crystal; system; theory; remark; ligand uptake energy (negative = exothermic) [eV]
amorphous ZrF4; reaction Zr* + F* + C2H6(g) → Zr(C2H5)* + HF(g) at a top Zr atom (originally bonded to 6 F), 1.39 nm² cell; HSE06-D3(BJ)//r2SCAN+rVV10; "not checked against measurements; one site of one small amorphous model"; 2.11
(0001) surface of fluorinated α-Al2O3, 10.2 F atoms/nm²; reaction Al(OiPr)* + F* + iPrOH(g) → Al(OiPr)2* + HF(g) at a top Al atom (originally bonded to 3 F and 3 O), on a reconstructed surface, cell area 1.37 nm²; rev-vdW-DF2//r2SCAN+rVV10; "not checked against measurements; the surface has many rebuilt forms, and lower ones may exist"; -0.41
surface-fluorinated monoclinic HfO2(-111) (F coverage: 18.3 atoms/nm²); "reaction Hf* + F* + Hacnac(g) → Hf(acnac)* + HF(g) (acnac = 4-iminopent-2-en-2-olate) at a top Hf atom (originally bonded to 6 F; already out on the surface, 6.3 Å from its lattice site), on a reconstructed surface, cell area 1.31 nm²"; RPBE//r2SCAN+rVV10; "not checked against measurements; the surface has many rebuilt forms, and lower ones may exist; the surface is metastable, as it has a lower form"; 0.92
amorphous SiO2 with 1.4 free OH per nm²; reaction Si(CF3COO)2* + CF3COOH(g) → Si(CF3COO)3* + H* (on O) at a top Si atom (originally bonded to 4 O), 1.45 nm² cell; RPBE//r2SCAN+rVV10; "not checked against measurements; a state may be metastable; another Si also takes a fifth neighbour, which the equation doesn't show; one patch of a glass that a learned potential made; the site is in a strained three-membered ring; the surface is metastable, as it has a lower form"; 1.02
(100) face of β-ZrF4; reaction Zr(tfac)* + F* + Htfac(g) → Zr(tfac)2* + HF(g) (tfac = trifluoroacetylacetonate) at a top Zr atom (originally bonded to 6 F), 1.54 nm² surface cell; RPBE//r2SCAN+rVV10; "not checked against measurements; a state may be metastable; crowded by its periodic images"; 1.28
α-AlF3 (11-20); reaction Al(HCOO)* + F* + HCOOH(g) → Al(HCOO)2* + HF(g) at a top Al atom (originally bonded to 5 F), 1.39 nm² surface cell; rev-vdW-DF2//r2SCAN+rVV10; not checked against measurements; -0.95
BaF2(111); reaction BaH* + F* + H2(g) → BaH2* + HF(g) at a top Ba atom (originally bonded to 7 F), 1.48 nm² cell; ωB97M-V//r2SCAN+rVV10; not checked against measurements; 2.40
CuCl2(001); reaction Cu* + PEt3(g) → Cu(PEt3)* at a top Cu atom (originally bonded to 4 Cl), 1.67 nm² surface cell; HSE06-D3(BJ)//r2SCAN+rVV10; "not checked against measurements; a lower magnetic state may exist; a state may be metastable; its electronic state is in doubt"; -0.99
5-fold site on the GaF3(01-12) surface; reaction Ga(OH)2* + F* + H2O(g) → Ga(OH)3* + HF(g) at a top Ga atom (originally bonded to 5 F), 2.01 nm² surface cell; RPBE//r2SCAN+rVV10; not checked against measurements; 0.28
(111) face of β-PbF2; reaction PbBr* + F* + SiBr4(g) → PbBr2* + SiFBr3(g) at a top Pb atom (originally bonded to 7 F), 1.35 nm² surface cell; r2SCAN+rVV10; "not checked against measurements; may include a rearrangement of the surface"; -1.23
(110)-oriented rutile TiO2 with a bare surface; reaction Ti(acnac)2* + Hacnac(g) → Ti(acnac)3* + H* (on O) (acnac = 4-iminopent-2-en-2-olate) at a top Ti atom (originally bonded to 5 O), 1.15 nm² surface cell; HSE06-D3(BJ)//r2SCAN+rVV10; "not checked against measurements; a state may be metastable; crowded by its periodic images; sensitive to the slab's thickness"; -0.67
CaF2(111); reaction Ca* + F* + C2H6(g) → Ca(C2H5)* + HF(g) at a top Ca atom (originally bonded to 7 F), 1.52 nm² surface cell; HSE06-D3(BJ)//r2SCAN+rVV10; not checked against measurements; 3.18
(110)-oriented rutile GeO2 with a bare surface; reaction Ge(acac)2* + Hacac(g) → Ge(acac)3* + H* (on O) at a top Ge atom (originally bonded to 5 O), 1.43 nm² surface cell; RPBE//r2SCAN+rVV10; "not checked against measurements; a state may be metastable; crowded by its periodic images; sensitive to the slab's thickness"; -0.05
CuCl(110); reaction Cu* + Cl* + CH3OH(g) → Cu(OCH3)* + HCl(g) at a top Cu atom (originally bonded to 3 Cl), 1.60 nm² cell; HSE06-D3(BJ)//r2SCAN+rVV10; "not checked against measurements; the whole slab distorted, so it may not be the real surface"; 1.22
fluorine-terminated bixbyite-type In2O3(111) with a F surface density of 3.4 nm⁻²; reaction In* + F* + H2O(g) → In(OH)* + HF(g) at a top In atom (originally bonded to 3 O and 3 F), 1.78 nm² surface cell; HSE06-D3(BJ)//r2SCAN+rVV10; not checked against measurements; 0.09